DFT results

Formula & Case & Theory & Remark & Result \\
\hline
amorphous multicomponent oxide with In, Ga and Zn cations in a mole ratio of 4:1:1 & In atom (bonded to 6 O; 2.56 Å from the defect) at interstitial H (charge +1; as a hydroxyl; nearest metals In at 2.3 Å, In at 2.6 Å, Zn at 2.6 Å, In at 2.6 Å and In at 2.8 Å) & LAK on r2SCAN geometries & such values missed their lab check, which had only other elements; a learned potential made the glass & ¹¹⁵In NMR quadrupolar coupling parameter C_Q -153 MHz \\
amorphous multicomponent oxide with In, Ga and Zn cations in a mole ratio of 10:1:1 & In atom (bonded to 4 O; 3.83 Å from the defect) at interstitial H (charge +1; as a hydroxyl; nearest metals Zn at 2.2 Å, In at 2.6 Å, In at 2.7 Å, In at 2.8 Å and In at 2.9 Å) & HSE06 on r2SCAN geometries & such values missed their lab check, which had only other elements; a learned potential made the glass & ¹¹⁵In NMR quadrupolar coupling parameter C_Q -152 MHz \\
amorphous form of InGaZnO4 & In atom (neighbours O at 2.09, 2.17, 2.17, 2.23 and 2.53 Å; H at 1.86 Å; nearest metal Zn at 3.01 Å; 1.86 Å from the defect) at an O vacancy holding one H (charge +1; as H on metal; the missing O was bonded to 2 In and 1 Zn; nearest metals In at 2.1 Å, In at 2.1 Å, Zn at 2.3 Å, Ga at 2.9 Å and Zn at 3.1 Å) & LAK on r2SCAN geometries & such values missed their lab check, which had only other elements; a learned potential made the glass; the structure isn't a minimum in HSE06 & ¹¹⁵In NMR quadrupolar coupling parameter C_Q 202 MHz; ηQ 0.76 \\
amorphous indium gallium oxide with an atomic In:Ga ratio of 1:1 & In atom (bonded to 5 O; to 6 O without the defect; 3.88 Å from the defect) at interstitial H (charge -1; as H on metal; nearest metals Ga at 1.7 Å, In at 2.0 Å, In at 2.7 Å, Ga at 3.0 Å and In at 3.6 Å) & HSE06 on r2SCAN geometries & such values missed their lab check, which had only other elements; a learned potential made the glass; usually not the lowest form at this charge & ¹¹⁵In NMR quadrupolar coupling parameter C_Q 147 MHz \\